First-principles data

non-defective Ga–O bond near the interface of amorphous SiO2 on the β-Ga2O3(-201) surface, 0.0 Å into the β-Ga2O3 from interface 1, total charge 0, reaction: Ga-O + HF → Ga-F + H-O by hybrid DFT (HSE06) (remark: one path at one site in one model; a route with other bond changes is lower; may include a change elsewhere in the stack; not checked against measurements) → energy of the transition state with respect to the neutral site plus free HF 1.50 eV